Computed values

Formula	Space group	System	Theory	Remark	Result
FeLi3	Pm-3m	-	PET-OMat-S (machine-learned potential)	-	average volume per atom 15.5 Å³/atom
Ba4BiAsSb2O12	I4/mmm	uniaxial strain ∥ [001]: +1%	PET-MAD-S 1.6 (machine-learned potential)	-	elastic strain energy 0.664 meV atom⁻¹; tension-positive uniaxial stress 1.382 GPa
half-Heusler HfPtGe	F-43m	-	PET-MAD-S 1.6 (machine-learned potential)	-	heat of formation -1.06 eV/atom
Fe3Pt4Ni5	Pmmm	+2.4% uniaxial strain along [001], other dimensions held	DFT-PBEsol	-	mean nearest-neighbour distance 2.580 Å; distance from platinum to the closest atom in its first coordination shell 2.574 Å; maximum distance from Pt to its first-shell neighbors 2.719 Å
SnZrGe2	P-4m2	-	RPBE	without LO-TO splitting	ω_max(Γ) 217 cm⁻¹
cubic perovskite CsSnBr3	-	-	PBE+SOC	-	Poisson's ratio νH in the Hill approximation 0.308; polycrystalline longitudinal sound velocity 2.786 km/s; shear sound speed (polycrystalline) 1.467 km/s; Debye temperature ΘD from the average sound velocity 141.3 K
InS	-	isolated sheet, fixed InSe cell	MACE-MPA-0 (machine-learned potential)	without LO-TO splitting	ω_max(Γ) 260 cm⁻¹
W3MoO12	P4	-	DFT-PBEsol	-	average volume per atom 13.5 Å³/atom